DFT results

crystal	symmetry	method	result
V2Mo3	R-3m	r2SCAN	Vzz(V) 0.45 ×10²¹ V/m²; ηQ(V) 0.00; V quadrupolar coupling magnitude 0.568 MHz; highest V NQR frequency 0.122 MHz
FeSiB	C2/m	r2SCAN	Vzz(Fe) -5.78 ×10²¹ V/m²; ηQ(Fe) 0.22; Vzz(Si) 1.88 ×10²¹ V/m²; ηQ(Si) 0.84; Vzz(B) -0.69 ×10²¹ V/m²; ηQ(B) 0.18
TiRh5Zn4	P4/mmm	r2SCAN	Vzz(Ti) 1.60 ×10²¹ V/m²; ηQ(Ti) 0.00; Ti quadrupolar coupling magnitude 9.55 MHz; highest Ti NQR frequency 2.05 MHz
CeInCl4	C2/c	r2SCAN+U	Vzz(In) -4.45 ×10²¹ V/m²; ηQ(In) 0.20; In quadrupolar coupling magnitude 83.2 MHz; highest In NQR frequency 13.8 MHz
Ta2Nb2Mo3	R-3m	r2SCAN	Vzz(Nb) -1.62 ×10²¹ V/m²; ηQ(Nb) 0.00; Nb quadrupolar coupling magnitude 12.5 MHz; highest Nb NQR frequency 2.08 MHz
Y2MgSi2	P4/mbm	r2SCAN	Vzz(Y) 3.29 ×10²¹ V/m²; ηQ(Y) 0.97; Vzz(Mg) -0.30 ×10²¹ V/m²; ηQ(Mg) 0.00; Mg quadrupolar coupling magnitude 1.44 MHz; highest Mg NQR frequency 0.433 MHz
Pb2MgSnCl8	P2/m	r2SCAN+rVV10	Vzz(Pb) 3.52 ×10²¹ V/m²; ηQ(Pb) 0.80; Vzz(Mg) 0.24 ×10²¹ V/m²; ηQ(Mg) 0.59; Mg quadrupolar coupling magnitude 1.14 MHz; highest Mg NQR frequency 0.322 MHz
LaAg4Al	F-43m	r2SCAN	Vzz(La) 0.00 ×10²¹ V/m²; Vzz(Ag) -9.32 ×10²¹ V/m²; ηQ(Ag) 0.00; Vzz(Al) 0.00 ×10²¹ V/m²
Na3Eu(PO4)2	C2/m	r2SCAN	Vzz(P) 0.87 ×10²¹ V/m²; ηQ(P) 0.95
Ni6Pt12Cu	R-3	r2SCAN	Vzz(Ni) -3.51 ×10²¹ V/m²; ηQ(Ni) 0.33; Ni quadrupolar coupling magnitude 13.8 MHz; highest Ni NQR frequency 7.00 MHz; Vzz(Cu) -0.85 ×10²¹ V/m²; ηQ(Cu) 0.00
Hf4MnRu3	Pmmm	r2SCAN	Vzz(Mn) -1.81 ×10²¹ V/m²; ηQ(Mn) 0.28; Mn quadrupolar coupling magnitude 14.5 MHz; highest Mn NQR frequency 4.28 MHz
CaYCuSe3	P2_1/m	r2SCAN	Vzz(Cu) 1.24 ×10²¹ V/m²; ηQ(Cu) 0.37; Cu quadrupolar coupling magnitude 6.60 MHz; highest Cu NQR frequency 3.37 MHz